Zn4SeS3 in #215, Cr interstitial, chemically ordered alloy / HSE06 / distance between Cr and its nearest neighbor Se in the +2 charge state 2.60 Å / distance between Cr and its nearest neighbor S in the +1 charge state 2.41 Å